DFT results

NiBeB (F$\bar{4}$3m)
functional: PBE
total magnetic moment per atom: 0.00 μB/atom

MgMn3CoNi3 (Pmmm)
functional: r2SCAN
total magnetic moment per atom: 1.75 μB/atom

Tl2TeS2 (Pnnm)
functional: PBE
total magnetic moment per atom: 0.00 μB/atom

Li2MgCo3O8 (C2/m)
functional: r2SCAN+U
remark: the magnetic order is undecided
total magnetic moment per atom: 0.07 μB/atom

Ca$_2$Cr$_2$Si$_2$C (I4/mmm)
functional: r2SCAN+rVV10
total magnetic moment per atom: 0.57 μB/atom

LaBi$_2$O$_4$I (P4/mmm)
functional: r2SCAN
total magnetic moment per atom: 0.00 μB/atom

NbSiCl$_8$ (P$\bar{1}$)
functional: r2SCAN+rVV10
total magnetic moment per atom: 0.00 μB/atom

Li2CrO3 (Immm)
functional: HSE06
total magnetic moment per atom: 0.33 μB/atom

CsVF$_3$ (R$\bar{3}$m)
functional: HSE06
total magnetic moment per atom: 0.00 μB/atom

CsNaGeF$_6$ (F$\bar{4}$3m)
functional: r2SCAN
total magnetic moment per atom: 0.00 μB/atom

Pr$_2$MoC$_2$ (P4$_2$/mnm)
functional: r2SCAN
remark: 4f moments left out
total magnetic moment per atom: 0.00 μB/atom

Rb$_7$Ca$_2$Y$_7$Se$_{16}$ (R3m)
functional: r2SCAN+rVV10
total magnetic moment per atom: 0.00 μB/atom

hexagonal samarium manganite
functional: r2SCAN+U
remark: 4f moments left out; the magnetic order is undecided
total magnetic moment per atom: 0.27 μB/atom

ferric titanate (Cmcm)
functional: r2SCAN+U
total magnetic moment per atom: 0.00 μB/atom

RbPO3 (R3m)
functional: HSE06
total magnetic moment per atom: 0.00 μB/atom

VCo$_5$Pt$_2$ (Pmmm)
functional: r2SCAN
total magnetic moment per atom: 1.19 μB/atom

rhombohedral silver bismuth selenide (R$\bar{3}$m)
functional: HSE06
total magnetic moment per atom: 0.00 μB/atom

thallium cobalt trichloride (P6$_3$/mmc)
functional: r2SCAN+rVV10
total magnetic moment per atom: 0.00 μB/atom

CeFeRuB6 (Imm2)
functional: r2SCAN
total magnetic moment per atom: 0.00 μB/atom

silver bromide (P4$_2$/mmc)
functional: HSE06
total magnetic moment per atom: 0.00 μB/atom

Bi6MgZr6F44 (F-43m)
functional: PBE0
total magnetic moment per atom: 0.00 μB/atom

LiCaRhSn (F$\bar{4}$3m)
functional: PBEsol
total magnetic moment per atom: 0.00 μB/atom

Mg3Pd3Sn4 (Im-3m)
functional: r2SCAN
total magnetic moment per atom: 0.00 μB/atom

MgSn(OH)$_6$ (R3)
functional: r2SCAN+U+rVV10
total magnetic moment per atom: 0.00 μB/atom

NaSi2O4(OH) (Cc)
functional: r2SCAN
total magnetic moment per atom: 0.00 μB/atom

K2MgCoF6 (Fm-3m)
functional: r2SCAN+U
total magnetic moment per atom: 0.00 μB/atom

AgFe$_2$VO$_6$ (I2$_1$2$_1$2$_1$)
functional: PBE
total magnetic moment per atom: 0.00 μB/atom

MoFeGe3 (P-4c2)
functional: r2SCAN
total magnetic moment per atom: 0.40 μB/atom

Co3Rh3Ga2B (P-62m)
functional: r2SCAN
total magnetic moment per atom: 0.61 μB/atom

TlMgVO$_4$ (P31c)
functional: r2SCAN
total magnetic moment per atom: 0.00 μB/atom

magnesium hexafluorotitanate (Imma)
functional: r2SCAN
total magnetic moment per atom: 0.00 μB/atom

ZnGe$_3$As$_2$ (I$\bar{4}$m2)
functional: rev-vdW-DF2
total magnetic moment per atom: 0.00 μB/atom